Calculated properties

## HfZrO4 (space group Pc), Pt on Hf's site, polar orthorhombic phase, Hf and Zr in alternate (001) planes, charge +1, spin 1/2, about C1 symmetry, nucleus: Pt with 6 O at 1.92 to 2.06 Å, part of the defect, 1.92 Å from the atom with the most spin
PBEsol on HSE06 geometries results
remark: transition-metal guests' couplings missed their lab check; the orbital term is left out, and may be large
axial component (A_∥ − A_iso)/2 of the ¹⁹⁵Pt hyperfine tensor: -157 MHz

## AlN, Pt on the Al site (Pt_Al), charge 0, spin 3/2, about C3v symmetry, nucleus: Pt with 4 N at 2.09 to 2.10 Å, part of the defect and with the most spin
DFT-HSE06 results
remark: transition-metal guests' couplings missed their lab check; the orbital term is left out, and may be large
axial component (A_∥ − A_iso)/2 of the ¹⁹⁵Pt hyperfine tensor: -6.20 MHz

## Si, substitutional Pt paired with the Li interstitial (Pt_Si–Liᵢ), charge -1, spin 1, about Cs symmetry, nucleus: Pt with 4 Si at 2.32 to 2.35 Å and 1 Li at 2.45 Å, part of the defect and with the most spin
PBEsol on HSE06 geometries results
remark: transition-metal guests' couplings missed their lab check; the ground state is unsure; sensitive to the k-mesh; rough, as it's sensitive to the k-mesh; the orbital term is left out, and may be large
axial component (A_∥ − A_iso)/2 of the ¹⁹⁵Pt hyperfine tensor: -74.1 MHz